{"formula": "monoclinic ZrO2", "case": "missing oxygen atom (V_O), charge 0, on the O site with 4 Zr at 2.15 to 2.27 Å, atom: O with 4 Zr at 2.12 to 2.34 Å, 2.5 Å from the defect", "xc": "r2SCAN meta-GGA", "remark": "the vacancy's electrons may be shared out unevenly", "net Bader charge on O in the ground state [e]": -1.38, "O Bader charge variation ΔQ with respect to the perfect lattice [e]": -0.02}
{"formula": "alpha-quartz SiO2", "sg": "P3221", "case": "C on O's site, charge -2, atom: O with 1 Si at 1.54 Å, 1.9 Å from the defect", "xc": "r2SCAN meta-GGA", "net Bader charge on O in the ground state [e]": -1.54, "O Bader charge variation ΔQ with respect to the perfect lattice [e]": 0.08}
{"formula": "hydroxyl-covered monoclinic HfO2(-111) with OH densities of 2.3 nm⁻² (terminal) and 2.3 nm⁻² (bridging)", "case": "surface O atom (bonded to 3 Hf, and to Zr of the adsorbate; 1.5 Å below the adsorbate-free surface's top heavy atom) beside the adsorbed product of the step O-H* + ZrCl4 → O-ZrCl3* + HCl, 0.76 nm⁻² coverage", "xc": "r2SCAN on r2SCAN+rVV10 geometries", "remark": "the product may have lower forms", "net Bader charge of the oxygen atom in the ground state [e]": -1.33, "Bader charge of O with the core hole (hole charge included) [e]": -0.82}
{"formula": "α-Al2O3", "case": "hydrogen at an interstitial site (H_i), q = +1", "xc": "r2SCAN meta-GGA", "Q_O (Bader, single atom at r = 1.0 Å from the defect centre) [e]": -1.58, "Q_O (Bader, single atom at r = 1.7 Å from the defect centre) [e]": -1.66, "Q_Al (Bader, single atom at r = 2.0 Å from the defect centre) [e]": 2.50, "Q_Al (Bader, single atom at r = 2.1 Å from the defect centre) [e]": 2.51, "Q_O (Bader, single atom at r = 2.1 Å from the defect centre) [e]": -1.67, "Q_O (Bader, single atom at r = 2.3 Å from the defect centre) [e]": -1.67}
{"formula": "cubic Y2O3", "case": "hydrogen at an interstitial site (H_i), charge -1, atom: O with 4 Y at 2.21 to 2.29 Å, 2.5 Å from the defect", "xc": "r2SCAN meta-GGA", "net Bader charge on O in the ground state [e]": -1.45, "O Bader charge variation ΔQ with respect to the perfect lattice [e]": 0.02}
{"formula": "sinoite (Si2N2O)", "case": "substitutional titanium on the silicon site (Ti_Si), charge 0, atom: O with 1 Si at 1.62 Å and 1 Ti at 1.80 Å, 1.8 Å from the defect", "xc": "r2SCAN meta-GGA", "net Bader charge on O in the ground state [e]": -1.40, "O Bader charge variation ΔQ with respect to the perfect lattice [e]": 0.24}
{"formula": "pristine am-InGaZnO4 surface", "case": "surface O atom (bonded to 3 Zn, and to Si of the adsorbate; 1.5 Å below the adsorbate-free surface's top heavy atom) beside intact adsorbed SiH2I2, 0.86 nm⁻² coverage", "xc": "r2SCAN on r2SCAN+rVV10 geometries", "remark": "one small patch, and a learned potential made the glass; at best metastable, as a reacted form is lower", "net Bader charge of the oxygen atom in the ground state [e]": -1.48, "Bader charge of O with the core hole (hole charge included) [e]": -0.91}
{"formula": "bixbyite In2O3", "sg": "Ia-3, #206", "case": "substitutional mercury on the indium site (Hg_In), +1 charge state, on the indium site with 6 oxygen neighbors between 2.13 and 2.23 Å", "xc": "r2SCAN meta-GGA", "average Bader charge of 2 O atoms 2.0 Å from the defect center [e]": -1.05, "average Bader charge of 2 O atoms 2.1 Å from the defect center [e]": -1.08, "average Bader charge of 2 O atoms 2.5 Å from the defect center [e]": -1.25, "average Bader charge of 2 In atoms 3.4 Å from the defect center [e]": 1.93, "average Bader charge of 4 In atoms 3.5 Å from the defect center [e]": 1.94, "average Bader charge of 3 In atoms 3.8 Å from the defect center [e]": 1.94}
{"formula": "wurtzite ZnO", "case": "hydrogen–nitrogen defect pair (H_i–N_O), charge 0, atom: O with 4 Zn at 1.97 to 1.99 Å, 2.8 Å from the defect", "xc": "r2SCAN meta-GGA", "net Bader charge on O in the ground state [e]": -1.27, "O Bader charge variation ΔQ with respect to the perfect lattice [e]": 0.00}
{"formula": "clean Mo(110)", "case": "O atom (bonded to C, and to 3 Mo of the surface) of intact adsorbed tBuCOOH, 0.89 nm⁻² coverage", "xc": "r2SCAN on r2SCAN+rVV10 geometries", "net Bader charge of the oxygen atom in the ground state [e]": -1.17, "Bader charge of O with the core hole (hole charge included) [e]": -0.77, "extra electrons in the adsorbate's Bader volumes with the core hole relative to the ground state (overestimate of charge transfer)": 0.61}
{"formula": "β-Ga2O3", "sg": "C2/m, #12", "case": "substitutional nitrogen on the oxygen site (N_O), -1 charge state, on the oxygen site with 4 gallium neighbors between 1.87 and 2.07 Å", "xc": "r2SCAN meta-GGA", "average Bader charge of 2 O atoms 3.0 Å from the defect center [e]": -1.30, "average Bader charge of 2 O atoms 3.1 Å from the defect center [e]": -1.31}
{"formula": "HfZrO4", "sg": "Pc", "case": "vacancy of Zr next to interstitial H, polar orthorhombic phase, Hf and Zr in alternate (001) planes, charge -1, atom: O with 1 H at 0.98 Å and 2 Hf at 2.09 to 2.15 Å, 1.0 Å from the defect", "xc": "r2SCAN meta-GGA", "net Bader charge on O in the ground state [e]": -1.35, "O Bader charge variation ΔQ with respect to the perfect lattice [e]": -0.03}
{"formula": "Pt", "sg": "Fm-3m, #225", "case": "oxygen at an interstitial site (O_i), lowest-energy site, O coordinated by 4 Pt", "xc": "r2SCAN meta-GGA", "remark": "run without spin, though r2SCAN would give the crystal moments", "q_Bader(O) [e]": -0.77, "O Bader volume [Å³]": 7.4}